DFT results

When cubic GaAs (110) with a tetragonal Cu₂CdSnS₄ (001) overlayer, fit 2 is calculated with r2SCAN+rVV10 with HSE06 band edges, the valence band discontinuity ΔEv (positive if higher in Cu₂CdSnS₄) is -0.355 eV and the conduction band discontinuity ΔEc (positive if higher in Cu₂CdSnS₄) is -0.591 eV.

When ML WSi₂N₄ in contact with NbSe₂ is calculated with r2SCAN+rVV10 with HSE06 band edges (remark: this method failed a lab check: a barrier's change between two contacts, against spectra), the n-type barrier height is 2.34 eV and the p-type barrier height is 0.357 eV.